Si at the Σ9 (221)[1-10] symmetric tilt grain boundary in fcc Ir, one solute atom per 0.89 nm² by RPBE (remark: only its sign in r2SCAN was checked against measurements) -> Rice-Wang ΔW$_{sep}$ per solute, no solute migration to a better surface site after cleavage (< 0 embrittling) -0.64 eV
S in the symmetric tilt Σ3(112)/[1$\bar{1}$0] GB of fcc Cu, 1 solute atom per 0.63 nm² by RPBE (remark: only its sign in r2SCAN was checked against measurements) -> effect of solute on work of separation, per solute atom, Rice-Wang (positive = cohesion-enhancing, negative = embrittling), ground-state solute site on either fracture surface -1.85 eV
N solute at the Ir(111)∥BLG coincidence-lattice interface, one solute atom in 0.83 nm², cells matched 13:16 at the surfaces, in-plane twist 13.9°, graphene strains -0.5% and -0.5% by rev-vdW-DF2 (remark: the same calculation in r2SCAN missed its lab check; an idealized interface, with no sites tried inside the graphene) -> Rice-Wang change in work of separation per solute atom, solute on the Ir fracture surface (negative if embrittling) -0.14 eV
S at the coincidence interface of Ru(0001) with Al-terminated α-Al2O3(0001), one solute atom per 0.76 nm², with Al$_2$O$_3$ strained -1.6% and -1.6% to fit a 3:1 surface-cell match at 30° rotation by DFT (PBEsol) (remark: the same calculation in r2SCAN missed its lab check; an idealized interface, with no sites tried inside the Al2O3; the cell's two interfaces act on each other across the thin layer; a lower structure may exist) -> Rice-Wang change in work of separation per solute atom, solute on the Ru fracture surface (negative if embrittling) -2.81 eV
Al substituting for Ti at the coincidence interface of C54 TiSi2(001) with two sheets of graphene, one solute atom per 0.59 nm², matched at 1:4 surface cells, rotated by 0.1°, graphene strained by -2.8% and -3.4%, with a the shortest axis and c the longest by rev-vdW-DF2 (remark: the same calculation in r2SCAN missed its lab check; an idealized interface, with no sites tried inside the graphene) -> free-surface minus interface segregation energy per solute atom (Rice-Wang, negative = embrittling), with the solute on the TiSi$_2$ fracture surface -0.63 eV
C substituting for Si at the Σ9 (221)[1-10] symmetric tilt grain boundary in fluorite CoSi2, 1 solute atom per 1.27 nm² by DFT (PBEsol) (remark: not checked against measurements) -> effect of solute on work of separation, per solute atom, Rice-Wang (positive = cohesion-enhancing, negative = embrittling), ground-state solute site on either fracture surface 0.01 eV
Re solute at the Σ17 (530)[001] symmetrical tilt GB in bcc Mo, 1 solute atom per 0.87 nm² by r2SCAN meta-GGA (remark: only its sign was checked against measurements) -> Rice-Wang ΔW$_{sep}$ per solute, no solute migration to a better surface site after cleavage (< 0 embrittling) 0.51 eV, ΔW$_{sep}$ per unit area, no solute redistribution after cleavage 0.09 J m-2
H in hcp Ru at the symmetric tilt grain boundary with boundary plane (11$\bar{2}$1) and rotation axis [1$\bar{1}$00], 1 solute atom per 0.84 nm² by r2SCAN meta-GGA (remark: only its sign was checked against measurements; the host has moments that may be an artifact) -> effect of solute on work of separation, per solute atom, Rice-Wang (positive = cohesion-enhancing, negative = embrittling), ground-state solute site on either fracture surface -1.01 eV, change in ideal work of separation per area, solute in its most stable free-surface site on either side -0.19 J m-2